DFT results

Crystal	Symmetry	Case	Functional	Remark	Isotropic hyperfine constant a(²⁹Si) [MHz]	A_dip(²⁹Si) (A∥ = A_iso + 2A_dip) [MHz]
diamond cubic Si	Fd-3m	interstitial Zr, charge +1, spin 3/2, about Td symmetry, nucleus: Si with 4 Si at 2.35 to 2.36 Å, 5.96 Å from the atom with the most spin, mean of 12 alike	HSE	the isotropic part lacks core polarization	-3.51	-0.24